Computed values

Task: estimate the transition-state theory on r²SCAN+rVV10 result for the reaction O-H* + MoCl5 → O-MoCl4* + HCl at a full inhibitor layer of butylphosphonic acid (bound by BuPO3H2 + OH* → PC4H10O3* + H2O; 3.4 per nm²) on a-TiO2 slab with 4.1 surface OH per nm² (1.46 nm² cell, gas at 10 Pa) (remark: not checked against measurements; from a constrained structure, not a true saddle; one patch of a glass that a learned potential made; with estimated vibrations).
Answer: lg(A/s⁻¹) for the forward reaction of the adsorbed reactant, T = 400 °C 11.2 and log10 of the forward rate constant from the adsorbed state (s⁻¹) at 400 °C -9.1

Task: estimate the scalar-relativistic r²SCAN result for a single gas-phase pair of neutral Zr and Sn atoms (lowest electronic state found, spin-unrestricted).
Answer: ⟨S²⟩ value at R = 0.3 Å 6.01, ⟨S²⟩ value at R = 0.35 Å 6.01, ⟨S²⟩ value at R = 0.4 Å 2.01, ⟨S²⟩ value at R = 0.45 Å 1.25, ⟨S²⟩ value at R = 0.5 Å 12.02 and ⟨S²⟩ value at R = 0.6 Å 2.02

Task: estimate the r²SCAN on r²SCAN+rVV10 geometries result for a Cl atom (no bond to the surface; accepting 2 H bonds from N) of reacted Cl2 (split into Cl (on Si) and Cl (with no bond to the surface)) on NH2- and H-passivated Si(100)-2×1 (one of each per dimer, NH2 lining one side of the row and H the other) (coverage 0.85 per nm²) (remark: other products may be lower).
Answer: net Bader charge of the chlorine atom in the ground state -0.76 e, Bader charge of Cl with the core hole (hole charge included) 0.01 e and adsorbate's uptake of Bader electrons in response to core ionisation (overstates the charge transfer) 0.23

Task: estimate the ωB97M-V/SMD//B3LYP-D4 with no outer waters result for the aqueous conversion of [Ta(C3H7NO2)(OH)5] (octahedral, singlet, ligand bound by 1 carboxyl O, protonated at amine N) to [Ta(C3H6NO2)(OH)4] (octahedral, singlet, ligand bound by 1 amine N and 1 carboxyl O) (balanced by liquid water; ligand, in any protonation state: β-alaninate) (remark: not checked against measurements).
Answer: standard Gibbs energy change at 25 °C -9.6 kJ mol⁻¹

Q: What does ωB97M-V/SMD//B3LYP-D4 give for the intermediate in the aqueous cleavage of the Si-H bond of Si(OSiH3)2(SiH3)-H (a cluster model of silicon's native oxide) by HF (3 further explicit waters, etchant at 1 mol/L, associative path; at this point: adduct)?
A: The WBI of the Si–H bond to the leaving group is 0.84, the IAO-derived charge of the silicon center is 1.25 e, the IAO-derived partial atomic charge on the H being displaced is -0.21 e and the Wiberg bond index (WBI) for the new Si-F bond is 0.44.

Q: What does rev-vdW-DF2 give for the reaction AlH(N(CH3)3)* → Al(N(CH3)3)* + H* on Al-terminated Al3Ti(110) (remark: the saddle has no imaginary mode on a rigid slab)?
A: The Al-H bond length in the transition state (breaking bond) is 3.40 Å, the Bader charge on the adsorbate in the transition state (net) is -0.83 e and the ΔE_ZPE‡ for the forward reaction is -0.02 eV.

Task: estimate the LAK on r²SCAN geometries result for an O atom (bonded to 3 Ga; 2.59 Å from the defect) at an O vacancy (charge 0; the missing O was bonded to 2 Ga; nearest metals Ga at 1.3 Å, Ga at 1.6 Å, Ga at 3.0 Å, Ga at 3.5 Å and Ga at 3.7 Å) in amorphous Ga2O3 (remark: such values missed their lab check; a learned potential made the glass; includes a lasting rearrangement of the glass).
Answer: C_Q(¹⁷O) 3.23 MHz

Task: estimate the DFT-LDA result for zinc blende AlN doped with 41.7% Cr on the cation sites (stress-free, one quasi-random Al28Cr20N48 cell) (remark: not checked against measurements; an electronic state is unsure; a structure has almost no gap, so the k-mesh may be too coarse).
Answer: energy difference from the wurtzite phase, E − E_wurtzite -28.8 meV per formula unit

Q: What does r²SCAN-D4//ωB97X-D3(BJ) give for the gas-phase dissociative electron attachment e⁻ + FeO(OH)2 → FeO(OH)⁻ + OH (remark: not checked against measurements; the double hybrid and the other functionals disagree)?
A: The 0 K thermochemical limit for the reaction is 1.48 eV.

Task: estimate the transition-state theory on rev-vdW-DF2//r²SCAN+rVV10 result for the reaction [C2H3O2]* + Ru(EtCp)2 → EtCp* + [C2H3O2]Ru(EtCp)* (Ru(EtCp)2 = bis(ethylcyclopentadienyl)ruthenium) at a full inhibitor layer of acetic acid (bound by AcOH + OH* → C2H3O2* + H2O; 6.7 per nm²), less one molecule per cell, on a-HfO2 slab with 6.7 surface OH per nm² (1.19 nm² cell, gas at 10 Pa) (remark: not checked against measurements; from a constrained structure, not a true saddle; one patch of a glass that a learned potential made; with estimated vibrations).
Answer: log10 of the forward rate constant from the adsorbed state (s⁻¹) at 250 °C -31.4

Task: estimate the optB88-vdW on rev-vdW-DF2 geometries result for an ordered monolayer of the phosphonic acid C6H7O3P (R-PO(OH)2 → RPO3H* + H*, R = phenyl, H* on a surface anion) on bare monoclinic WO3(001) (3.69 molecules per nm², 2 per cell) (remark: not checked against measurements; protons moved, so the layer isn't quite the equation's product).
Answer: energy of reaction per attached molecule starting from the unfunctionalised substrate and the gas (negative if downhill) -2.49 eV

Task: estimate the LAK on r²SCAN geometries result for an O atom (bonded to 3 In; 3.53 Å from the defect) at an O vacancy (charge +2; the missing O was bonded to 3 In and 1 Ga; nearest metals Ga at 2.1 Å, In at 2.5 Å, In at 2.5 Å, In at 2.6 Å and Zn at 2.8 Å) in amorphous In-Ga-Zn oxide (In:Ga:Zn = 4:1:1) (remark: such values missed their lab check; a learned potential made the glass).
Answer: C_Q(¹⁷O) 2.86 MHz

Task: estimate the DFT (r2SCAN) result for an O atom (bonded to 1 In and 3 Ga; to 1 In and 2 Ga without the defect; 3.73 Å from the defect) at interstitial H (charge +1; as a hydroxyl; nearest metals Zn at 2.5 Å, In at 2.6 Å, Ga at 3.0 Å, In at 3.0 Å and In at 3.2 Å) in am-InGaZnO4 (remark: such values missed their lab check; a learned potential made the glass; includes a lasting rearrangement of the glass).
Answer: C_Q(¹⁷O) 2.75 MHz and electric-field-gradient (EFG) asymmetry η 0.64

Task: estimate the DFT (PBEsol) result for antipolar orthorhombic (Pbca) Hf0.5Zr0.5O2 with Mg on 3.12% of the cation sites and compensating vacancies on 1.56% of the O sites (stress-free, one quasi-random Zr16Hf15MgO63 cell) (remark: not checked against measurements).
Answer: E − E_Pca2_1 -10.8 meV per formula unit

Task: estimate the DLPNO-CCSD(T)/CBS//B3LYP-D4 plus ωB97M-V/SMD solvation result for the reaction HF + SiH2(SiH3)2 → SiHF(SiH3)2 + H2 in aqueous solution (undissociated molecules at 1 mol/L in pure water, no explicit solvent) (remark: checked against only a few measurements; the continuum hydrates HF too weakly).
Answer: reaction free energy at 25 °C -70.8 kJ mol⁻¹

Q: What does ωB97M-V//PBE0-D3(BJ) give for the gas-phase reaction GeMe3(OAc) → GeMe3 + OAc (remark: not checked against measurements)?
A: The enthalpy of bond dissociation at 298 K is 438.3 kJ mol⁻¹, the Δ_rG (298 K, 1 bar) is 383 kJ mol⁻¹, the Δ_rG (500 K, 1 bar) is 344 kJ mol⁻¹ and the Δ_rG (700 K, 1 bar) is 305 kJ mol⁻¹.

Q: What does r²SCAN with HSE06 band edges give for N on O's site in MgAl2O4 spinel [Fd-3m] (remark: such peaks were too low in GaN; this method missed its lab check on levels)?
A: The PL peak position for radiative electron capture by the 0 charge state is 2.97 eV.

Q: What does HSE06 ΔSCF on r²SCAN+rVV10 geometries give for a surface Mg atom (bonded to 5 O, and to O of the adsorbate; 1.1 Å below the adsorbate-free surface's top heavy atom; one of 3 alike) beside the adsorbed product of the step OH* + MeSO3H → O3SMe* + H2O on MgO(111) (hydroxylated, bridging OH: 13.1 nm⁻²) (coverage 1.09 per nm²) (remark: its lab check passed, but had no case like this; its calibration, in a metal, may not carry over; the product may have lower forms)?
A: The magnesium 2p3/2 ionisation energy referred to the adsorbate-free surface's vacuum level after calibration against a single measured line is 51.85 eV.

Q: What does RPBE//r²SCAN+rVV10 give for the reaction Y(acac)* + F* + Sn(acac)2(g) → Y(acac)2* + SnF(acac)(g) at a top Y atom (originally bonded to 8 F) on YF3 (010) (1.66 nm² cell) (remark: not checked against measurements; a state may be metastable)?
A: The ΔE_rxn for the ligand-uptake step is 0.65 eV.

Task: estimate the HSE06+rVV10 on r²SCAN+rVV10 geometries result for one Ag atom on unsupported monolayer 1H-MoS2 with a 21.8° tilt boundary of pentagon-heptagon pairs, S-S bonded (remark: not checked against measurements; the path didn't fully converge; assumes that the spin changes freely).
Answer: through-plane migration barrier across the sheet from the landing site 1.24 eV

Task: estimate the r²SCAN+rVV10 result for HfO2 in the tetragonal P42/nmc structure with V replacing 12.5% of the cations and N replacing 6.25% of the anions (stress-free, one quasi-random Hf28V4O60N4 cell) (remark: the tetragonal cell is distorted, and is tetragonal only on average).
Answer: effective coordination number of vanadium 4.1, average bond length l_av of V 1.803 Å, effective coordination number of hafnium 6.3, average bond length l_av of Hf 2.120 Å, effective coordination number of oxygen 3.1 and average bond length l_av of O 2.085 Å

Q: What does r²SCAN-D4//ωB97X-D3(BJ) give for the gas-phase ion-pair formation e⁻ + BMe(OiPr) → BMe⁺ + OiPr⁻ + e⁻ (remark: not checked against measurements)?
A: The 0 K thermochemical limit for the reaction is 11.65 eV.

Task: estimate the r²SCAN with semicore states result for an O atom (bonded to 1 In and 2 Ga at 1.82 to 2.16 Å) in amorphous In-Ga-Zn oxide (In:Ga:Zn = 2:1:1) (defect-free, quenched sample 7) (remark: such values missed their lab check; a learned potential made the glass).
Answer: C_Q(¹⁷O) 5.53 MHz

Q: What does r²SCAN+rVV10 give for a gain peak (mostly the Si-H stretch of SiH bonded to two C and Si) in the infrared difference spectrum (after less before, reacting groups only, field normal to the surface, 20 cm-1 line width) of the step CH3(g) + H* → CH4(g) (at a surface Si atom) on H-covered 3C-SiC(001)-2×1 (1.5 nm² cell) (remark: not checked against measurements; the product may have lower forms)?
A: The increase in I_IR per cell, reported as one line of the same peak amplitude is 15 km/mol.

Task: estimate the ωB97X-D3(BJ) result for gaseous Nb(SH)3⁻ (doublet, rearranged, anion of: tris(sulfanyl)niobium).
Answer: Nb Hirshfeld charge 0.35 e and Hirshfeld spin on Nb 0.87

Q: What does RPA@PBEsol//r²SCAN+rVV10 give for H2S on fluorinated r-SnO2(110) with terminal and bridging F densities of 4.7 and 4.7 nm⁻² (coverage 0.78 per nm², intact) (remark: not checked against measurements; depends on the slab's thickness)?
A: The adsorption energy, defined as E(adsorbate/surface) − E(surface) − E(free adsorbate) is -0.21 eV.

Q: What does r²SCAN+rVV10 give for wurtzite-type GaN with magnesium substituted on 16.7% and titanium on 16.7% of the cation sites ((0001) film at -2% biaxial strain, one quasi-random Ga32Mg8Ti8N48 cell) (remark: not checked against measurements)?
A: The cell length a is 3.164 Å and the unit-cell parameter c is 5.253 Å.

Task: estimate the RPBE result for Ir [Fm-3m] (in tension along [100], other stresses relaxed).
Answer: tensile stress (true) at 1% extension 4.31 GPa, tensile stress (true) at 2.5% extension 10.6 GPa, tensile stress (true) at 5% extension 20.1 GPa, tensile stress (true) at 7.5% extension 28.2 GPa and tensile stress (true) at 10% extension 34.6 GPa

Task: estimate the PBEsol on r²SCAN+rVV10 geometries result for TiO2 in the rutile structure with Sn occupying 6 of the Ti sites in 8 formula units (one quasi-random cell, stress-free, space group Cm, the ideal rutile cell's axes a ≤ b) (remark: this method missed its lab check).
Answer: a-axis high-frequency permittivity ε_∞ 4.98, ion-clamped dielectric constant along b 4.98 and high-frequency dielectric constant along c 5.58

Task: estimate the LAK on r²SCAN geometries result for an H atom (neighbours Zn at 1.59 Å (which has 3 O), Zn at 1.72 Å (4 O); nearest O at 2.71 and 2.73 Å; H at 2.17 Å) at an O vacancy holding two H (charge 0; as two H on metals; the missing O was bonded to 2 In and 2 Zn; nearest metals Zn at 1.9 Å, Zn at 2.3 Å, In at 2.4 Å, In at 2.6 Å and Zn at 2.7 Å) in amorphous In-Zn mixed oxide with a molar In-to-Zn ratio of 1:3 (remark: such values missed their lab check, which had only other elements; a learned potential made the glass; includes a lasting rearrangement of the glass; the sign means little, as η is near 1).
Answer: ²H quadrupolar coupling constant (C_Q) 0.052 MHz and electric-field-gradient (EFG) asymmetry η 0.92

Q: What does RPBE on rescaled r²SCAN geometries give for a freestanding [100]-oriented nanowire, 0.48 nm in diameter, of Mo3Si [Pm-3n] (6 atoms per repeat, as Mo4Si2, 300 K, current along the wire) (remark: not checked against measurements; gapped, so only thermal carriers conduct and the value is very unsure)?
A: The ballistic conductance is 0.0319 G₀, the ballistic conductance per unit cross-sectional area is 0.0136 ×10¹⁵ S/m², the per-area ballistic conductance ratio (G/A)/(G/A)_bulk is 0.0169 and the σ/σ_bulk (same constant τ) is 0.0093.

Task: estimate the DFT (r2SCAN) result for interstitial Al in amorphous MgSiO3 (charge +3, mean over cells' lowest sites) (remark: this method missed its lab check; a learned potential made the glass).
Answer: nearest-neighbour distance from Al 1.76 Å